Computed values

- Ti2MoAu (space group P4/mmm): PET-OMAD-S (machine-learned potential) incompressibility 158 GPa
- CoPd7 (space group Fm-3m): PET-OMat-S (machine-learned potential) incompressibility 157 GPa
- LiCdPTe4 (space group I-4): PET-OMat-S (machine-learned potential) incompressibility 15 GPa
- Sr2Au4ZnGaIn2 (space group C222): MACE-MPA-0 (machine-learned potential) incompressibility 53 GPa
- ZnSbS3 (space group C2/m): PET-MAD-S 1.6+D3(BJ) (machine-learned potential) incompressibility 28 GPa
- Hg4At3Br5 (space group Cm): PET-MAD-S 1.6+D3(BJ) (machine-learned potential) incompressibility 10 GPa
- RbNaCdSe2 (space group I-4m2): PET-OMat-S (machine-learned potential) incompressibility 18 GPa
- RhNiP (space group F-43m): PET-OMat-S (machine-learned potential) incompressibility 207 GPa
- YGaN2 (space group P-4m2): DFT-LDA incompressibility 148 GPa
- ScAgF4 (space group P4/mmm): DFT (PBEsol) incompressibility 100 GPa
- Ca5As8 (space group C2/m): PET-OMAD-S+D3(BJ) (machine-learned potential) incompressibility 54 GPa
- CdZnO2 (space group P-4m2): DFT-LDA incompressibility 138 GPa